{"compound": "LaH6P3O6 (010)", "space_group": "#2", "system": "HO-terminated, with H beneath", "method": "r2SCAN", "surface energy γ [J/m2]": 0.16}
{"compound": "GaPd5As (100)", "space_group": "#123", "system": "terminated by a half layer of Pd2Ga, with Pd3As beneath", "method": "r2SCAN", "surface energy γ [J/m2]": 1.33}
{"compound": "SnCo4S8 (110)", "space_group": "#216", "system": "terminated by a half layer of S, with Co, a half layer of S and Co2SnS4 beneath", "method": "r2SCAN", "surface energy γ [J/m2]": 0.63}
{"compound": "Al11InO17 (10-10)", "space_group": "#194", "system": "terminated by In (out of InAl6O3), with a half layer of O, Al6O3 (out of InAl6O3) and 2 O beneath", "method": "r2SCAN", "surface energy γ [J/m2]": 1.55}
{"compound": "Ga2Au2AgCa (01-12)", "space_group": "#164", "system": "Au-terminated, with Ga beneath", "method": "r2SCAN", "surface energy γ [J/m2]": 0.80}
{"compound": "In4PtSr (112)", "space_group": "#63", "system": "In-terminated, with Pt beneath", "method": "r2SCAN", "surface energy γ [J/m2]": 0.73}
{"compound": "Sr6YGaB6O18 (31-42)", "space_group": "#148", "system": "terminated by Sr (out of Sr3B3O4), with O, a half layer of O, a half layer of O, Sr2B3O4 (out of Sr3B3O4) and 2 O beneath", "method": "r2SCAN", "surface energy γ [J/m2]": 1.16}
{"compound": "Cd4HgO5 (310)", "space_group": "#87", "system": "Cd4HgO5-terminated, with Cd4HgO5 beneath", "method": "r2SCAN", "surface energy γ [J/m2]": 0.62}
{"compound": "Sc2RuSi2", "space_group": "C2/m", "system": "(20-1) surface, ending in Sc over Si", "method": "r2SCAN", "surface energy γ [J/m2]": 1.30}
{"compound": "SnMnCa (001)", "space_group": "#129", "system": "Ca-terminated, with Sn beneath", "method": "r2SCAN", "surface energy γ [J/m2]": 0.47}
{"compound": "Sn3IrS8", "space_group": "R-3m", "system": "(0001) surface, ending in S over 3 S", "method": "r2SCAN+rVV10", "surface energy γ [J/m2]": 0.17}
{"compound": "CrB-type AlZr (010)", "system": "Zr-terminated, with Al beneath", "method": "r2SCAN", "surface energy γ [J/m2]": 1.91}
{"compound": "rocksalt EuS (110)", "system": "terminated by a half layer of EuS, with EuS beneath", "method": "r2SCAN+rVV10", "surface energy γ [J/m2]": 1.01}
{"compound": "SrSbAs (100)", "space_group": "#11", "system": "Sr-terminated, with Sb beneath", "method": "r2SCAN+rVV10", "surface energy γ [J/m2]": 0.77}
{"compound": "GdCuAs2", "space_group": "P4/nmm", "system": "(100) surface, ending in GdCuAs2 over GdCuAs2", "method": "r2SCAN", "surface energy γ [J/m2]": 1.18}
{"compound": "Hf2ON2 (101)", "space_group": "#139", "system": "N-terminated, with Hf beneath", "method": "r2SCAN", "surface energy γ [J/m2]": 1.17}
{"compound": "CsSnI3", "space_group": "P4/mbm", "system": "(110) surface, ending in half a plane of Sn2I2 over I", "method": "r2SCAN+rVV10", "surface energy γ [J/m2]": 0.18}
{"compound": "C16H26Cu2N4O12 (010)", "space_group": "#2", "system": "terminated by H (out of H2O), with a half layer of H, C, HO (out of H2O) and H beneath", "method": "r2SCAN+rVV10", "surface energy γ [J/m2]": 0.18}
{"compound": "C9H7AgBF4N7", "space_group": "P21/m", "system": "(100) surface, ending in 2 H over 2 H, 2 C (out of C4N2), 2 C, 2 C, 3 N, 2 H, C2N2 (out of C4N2), F and F", "method": "r2SCAN+rVV10", "surface energy γ [J/m2]": 0.22}
{"compound": "delta-GeS2 (112)", "system": "terminated by 0.5 S (out of 5 S), with Ge, 4.5 S (out of 5 S) and 3 S beneath", "method": "r2SCAN+rVV10", "surface energy γ [J/m2]": 0.65}
{"compound": "Nb3Bi2S6 (10-11)", "space_group": "#193", "system": "terminated by S (out of BiS2), with Nb, a half layer of S, BiS (out of BiS2) and Nb beneath", "method": "r2SCAN", "surface energy γ [J/m2]": 1.09}
{"compound": "PtFeCa2O6 (010)", "space_group": "#14", "system": "terminated by 2 O, with Ca beneath", "method": "r2SCAN", "surface energy γ [J/m2]": 1.21}
{"compound": "CeTl2P2S7 (10-2)", "space_group": "#14", "system": "Tl-terminated, with S beneath", "method": "r2SCAN+rVV10", "surface energy γ [J/m2]": 0.19}
{"compound": "spinel CdY2S4 (110)", "space_group": "#227", "system": "terminated by a half layer of Y, with S beneath", "method": "r2SCAN+rVV10", "surface energy γ [J/m2]": 1.08}
{"compound": "CrHoB4 (100)", "space_group": "#55", "system": "terminated by B (out of HoCrB2), with B, HoCrB (out of HoCrB2) and B beneath", "method": "r2SCAN", "surface energy γ [J/m2]": 3.21}
{"compound": "BaMo3O10", "space_group": "P21/c", "system": "(10-1) surface, ending in 2 O over O, Mo, MoO, O, half a plane of O, Ba, O, Mo, 2 O, O, 2 O, O and Mo, pattern: 2 of 2 that end so", "method": "r2SCAN", "surface energy γ [J/m2]": 0.35}
{"compound": "NdAuAl", "space_group": "Pnma", "system": "(100) surface, ending in Nd over Al", "method": "r2SCAN", "surface energy γ [J/m2]": 1.26}
{"compound": "La2MgZnS5", "space_group": "Cmc21", "system": "(100) surface, ending in La2MgZnS5 over La2MgZnS5", "method": "r2SCAN", "surface energy γ [J/m2]": 1.07}
{"compound": "WSb2O6 (100)", "space_group": "#2", "system": "O-terminated, with Sb beneath", "method": "r2SCAN", "surface energy γ [J/m2]": 0.62}
{"compound": "SrB3F12 (10-11)", "space_group": "#176", "system": "terminated by a half layer of F, with F (out of BF), F (out of BF), B (out of BF), F, B (out of BF), a half layer of F and 3 F beneath", "method": "r2SCAN", "remark": "The work function lies outside the usual range, so it may be wrong", "surface energy γ [J/m2]": 0.11}
{"compound": "SrCd2Sb2", "space_group": "P-3m1", "system": "(10-12) surface, ending in Sb over Cd", "method": "r2SCAN+rVV10", "surface energy γ [J/m2]": 0.62}
{"compound": "Au2Ca (011)", "space_group": "#74", "system": "CaAu-terminated, with Au beneath", "method": "r2SCAN", "surface energy γ [J/m2]": 0.76}